{"compound": "RuNi5Al6", "space_group": "Cmmm", "system": "(010) surface, 6.1 Å film", "method": "r2SCAN", "near-Fermi-level density of states (DOS, window half-width ≈ 0.2 eV) [states/eV per atom]": 0.473}
{"compound": "Nb2Ti", "space_group": "No. 139", "system": "(100) surface plane, slab thickness = 11.4 Å", "method": "optB88-vdW", "near-Fermi-level density of states (DOS, window half-width ≈ 0.2 eV) [states/eV per atom]": 1.218}
{"compound": "CsCl-type CdLu", "method": "rev-vdW-DF2", "near-Fermi-level density of states (DOS, window half-width ≈ 0.2 eV) [states/eV per atom]": 0.835, "avg. Fermi velocity vF [10⁵ m/s]": 4.471}
{"compound": "GaLa2Te", "space_group": "No. 166", "system": "(11-20) surface plane, slab thickness = 6.5 Å", "method": "HSE06", "near-Fermi-level density of states (DOS, window half-width ≈ 0.2 eV) [states/eV per atom]": 0.448}
{"compound": "Cu3Ni4Co", "space_group": "No. 156", "system": "(11-20) surface plane, slab thickness = 3.7 Å", "method": "PBEsol", "near-Fermi-level density of states (DOS, window half-width ≈ 0.2 eV) [states/eV per atom]": 1.225, "degree of spin polarisation around EF [%]": -67.78, "maximum local spin moment [Bohr magnetons]": 1.956}
{"compound": "Sc3AsS2", "space_group": "No. 164", "system": "(10-10) surface plane, slab thickness = 6.4 Å", "method": "LDA", "near-Fermi-level density of states (DOS, window half-width ≈ 0.2 eV) [states/eV per atom]": 0.620}
{"compound": "SrMgZn2", "space_group": "R-3m", "system": "(11-20) surface, 6.9 Å film", "method": "PBEsol", "near-Fermi-level density of states (DOS, window half-width ≈ 0.2 eV) [states/eV per atom]": 0.803}
{"compound": "Ta4C2SbAs", "space_group": "No. 187", "system": "(11-20) surface plane, slab thickness = 8.3 Å", "method": "HSE12s", "near-Fermi-level density of states (DOS, window half-width ≈ 0.2 eV) [states/eV per atom]": 0.436}
{"compound": "delta-TiH2", "method": "LDA", "remark": "doubtful: the average over energy may be far from the value at the Fermi level itself, and can even change the other way", "near-Fermi-level density of states (DOS, window half-width ≈ 0.2 eV) [states/eV per atom]": 0.582}
{"compound": "Pt4YGe", "system": "thin (001)-oriented layer, ca. 14 Å thick, in the ordered crystal's own setting", "method": "PBEsol", "near-Fermi-level density of states (DOS, window half-width ≈ 0.2 eV) [states/eV per atom]": 0.403}
{"compound": "Al7Ag", "space_group": "No. 166", "system": "(11-20) surface plane, slab thickness = 4.3 Å", "method": "LDA", "near-Fermi-level density of states (DOS, window half-width ≈ 0.2 eV) [states/eV per atom]": 0.418}
{"compound": "RuV7", "space_group": "No. 139", "system": "(100) surface plane, slab thickness = 10.5 Å", "method": "HSE06", "near-Fermi-level density of states (DOS, window half-width ≈ 0.2 eV) [states/eV per atom]": 0.817}
{"compound": "Zn4Au2Zr3", "system": "thin (001)-oriented layer, t_film ≈ 14 Å, surface ∥ parent {10-11}_hex, Hg replacing the outermost Zn", "method": "PBEsol", "near-Fermi-level density of states (DOS, window half-width ≈ 0.2 eV) [states/eV per atom]": 0.592}
{"compound": "RuLa", "space_group": "No. 194", "system": "(11-20) surface plane, slab thickness = 7.3 Å", "method": "r2SCAN", "near-Fermi-level density of states (DOS, window half-width ≈ 0.2 eV) [states/eV per atom]": 0.676}
{"compound": "Au5Ba", "space_group": "No. 191", "system": "(10-10) surface plane, slab thickness = 8.0 Å", "method": "HISS", "near-Fermi-level density of states (DOS, window half-width ≈ 0.2 eV) [states/eV per atom]": 0.456}
{"compound": "FeCo4Ge", "system": "(100) film, about 15 Å thick (on the ordered crystal's own axes), with Pt for the outermost Co", "method": "r2SCAN", "near-Fermi-level density of states (DOS, window half-width ≈ 0.2 eV) [states/eV per atom]": 0.678, "degree of spin polarisation around EF [%]": -53.92, "maximum local spin moment [Bohr magnetons]": 3.048}
{"compound": "CuY5Te4", "space_group": "No. 87", "system": "(110) surface plane, slab thickness = 6.7 Å", "method": "r2SCAN", "remark": "doubtful: the average over energy may be far from the value at the Fermi level itself, and can even change the other way", "near-Fermi-level density of states (DOS, window half-width ≈ 0.2 eV) [states/eV per atom]": 0.584}
{"compound": "MoMg3N3", "space_group": "No. 63", "system": "(001) surface plane, slab thickness = 6.7 Å", "method": "HSE06", "near-Fermi-level density of states (DOS, window half-width ≈ 0.2 eV) [states/eV per atom]": 0.152}
{"compound": "Ga2Co3Mn", "space_group": "No. 65", "system": "(010) surface plane, slab thickness = 17.8 Å", "method": "HSE06", "remark": "doubtful: the cells may be in different spin or electronic states, so their differences needn't come from the stated change", "near-Fermi-level density of states (DOS, window half-width ≈ 0.2 eV) [states/eV per atom]": 0.273, "degree of spin polarisation around EF [%]": 1.30}
{"compound": "MoWGe4", "space_group": "No. 65", "system": "(010) surface plane, slab thickness = 4.1 Å", "method": "HSE06", "near-Fermi-level density of states (DOS, window half-width ≈ 0.2 eV) [states/eV per atom]": 0.720}
{"compound": "ZnIrMg", "space_group": "No. 107", "system": "(110) surface plane, slab thickness = 13.3 Å", "method": "PBEsol", "near-Fermi-level density of states (DOS, window half-width ≈ 0.2 eV) [states/eV per atom]": 0.427}
{"compound": "CeAl", "system": "(110) film, about 9 Å thick", "method": "rVV10", "near-Fermi-level density of states (DOS, window half-width ≈ 0.2 eV) [states/eV per atom]": 2.705, "degree of spin polarisation around EF [%]": 60.41, "maximum local spin moment [Bohr magnetons]": 1.015}
{"compound": "NiCa6As2", "space_group": "No. 189", "system": "(10-10) surface plane, slab thickness = 13.6 Å", "method": "r2SCAN+rVV10", "near-Fermi-level density of states (DOS, window half-width ≈ 0.2 eV) [states/eV per atom]": 0.450}
{"compound": "Mo3Ti", "space_group": "No. 65", "system": "(010) surface plane, slab thickness = 4.5 Å", "method": "HSE06", "remark": "doubtful", "near-Fermi-level density of states (DOS, window half-width ≈ 0.2 eV) [states/eV per atom]": 0.838}